Calculated properties

eta-W4Co2C; r²SCAN; E_form 0.00 eV per atom
YPd8P2 [C2/m]; r²SCAN; mean Y Bader volume 15.0 Å^3; mean Pd Bader volume 16.6 Å^3; mean P Bader volume 13.3 Å^3
K3As [P63/mmc]; r2SCAN+rVV10; hole effective mass in the ab plane 4.5 mₑ; hole mass parallel to the c-axis 3.2 mₑ
NiSb(PO4)2 [P21/m]; r2SCAN+U; C44 38.9 GPa; C55 45.0 GPa; C66 39.5 GPa; C15 -7.4 GPa; C25 15.7 GPa; C35 -1.3 GPa
Ca2Au4In3 [Cmce]; r²SCAN; Fermi-level DOS projected onto Ca 3d orbitals (per eV per Ca atom) 0.35; Fermi-level DOS projected onto Au 5d orbitals (per eV per Au atom) 0.074; Fermi-level DOS projected onto In 5s orbitals (per eV per In atom) 0.072; Fermi-level DOS projected onto In 5p orbitals (per eV per In atom) 0.51
Ca2Ir2Al [C2/c]; r²SCAN; mean Ca Bader volume 13.8 Å^3; mean Ir Bader volume 33.4 Å^3; mean Al Bader volume 9.7 Å^3
Nb2NiSn [P4/mmm]; r²SCAN; minimum Nb–Nb interatomic distance 2.76 Å; minimum nickel–tin bond distance d_min 2.76 Å
K4UNp3S8 [R-3m]; r2SCAN+rVV10; E_form -1.90 eV per atom
ZrPd6Pt2 [C2/m]; r²SCAN; V/N 15.6 Å3/atom
CsRb2Ge2Br7 [C2/m]; r2SCAN+rVV10; mean Cs Bader volume 39.1 Å^3; mean Rb Bader volume 30.5 Å^3; mean Ge Bader volume 16.9 Å^3; mean Br Bader volume 39.4 Å^3
La2FeSbO7 [Imma]; r2SCAN+U; average QTAIM charge of La 2.16 e; average QTAIM charge of Fe 1.96 e; average QTAIM charge of Sb 3.04 e; average QTAIM charge of O -1.33 e
SrVAsO6 [P-31c]; r²SCAN; electric field gradient V_zz at O 6.96 ×10²¹ V/m²; η_Q(O) 0.37; size of the O NMR quadrupolar coupling C_Q 4.31 MHz; max. NQR freq. (O) 1.26 MHz
CaCuO(AsO4) [P2_12_12_1]; r²SCAN; a-axis hole effective mass 2.1 mₑ
Co2NbSe3 [P2_1/m]; r2SCAN+rVV10; mean Co Bader volume 12.0 Å^3; mean Nb Bader volume 13.4 Å^3; mean Se Bader volume 27.0 Å^3
YNiCu2 [R3m]; r²SCAN; intraband plasma frequency 4.74 eV; root mean square (RMS) electron velocity on the Fermi surface 5.36 ×10⁵ m/s; ρλ 12.2 ×10⁻¹⁶ Ω m²; minimum plasma energy ħω_p 3.40 eV; largest principal plasma frequency 5.28 eV; ρλ product along the best axis 10.1 ×10⁻¹⁶ Ω m²
YHf2Zr3N6 [C2/m]; r²SCAN; C46 -15.9 GPa
Na2NiCl2F2 [C2/m]; r2SCAN+U; average QTAIM charge of Na 0.90 e; average QTAIM charge of Ni 1.32 e; average QTAIM charge of Cl -0.73 e; average QTAIM charge of F -0.83 e
Er5Pt3 [P6_3/mcm]; r²SCAN; unscreened free-electron (Drude) plasma energy 2.69 eV; minimum Drude plasma frequency over polarization directions 2.21 eV; lowest plasmon excitation energy 13.18 eV; localised surface plasmon Q factor (−ε_1/ε_2) for 633 nm light 0.18; solar absorptivity of the opaque material 41 %; fraction of daylight transmitted by a 10-nm-thick film 26 %
Na4Fe3AlO8 [P1]; r2SCAN+U; V/N 13.3 Å3/atom
MgIn5Sn4 [P4/mmm]; r²SCAN; dip position in the reflection spectrum 550 nm; reflectivity at the dip 84 %
Ca3PuHf2N6 [C2/m]; r²SCAN; theoretical energy gap 0.33 eV
BaAuBi2 [Cmcm]; r2SCAN+rVV10; mean Ba Bader volume 29.9 Å^3; mean Au Bader volume 28.7 Å^3; mean Bi Bader volume 35.3 Å^3
Sr2NbVO6 [I4/m]; r2SCAN+U; Pugh ratio (K/G) 1.85; speed of longitudinal sound waves 7.27 km/s; S-wave velocity V_S 4.08 km/s; v_m 4.54 km/s; Θ_D 583 K; minimum phonon thermal conductivity 1.6 W/m-K
LiInAlBr5 [C2/c]; r2SCAN+rVV10; E_hull 33 meV per atom; cohesive energy (E_coh) 3.17 eV per atom; ρ 3.73 g/cm³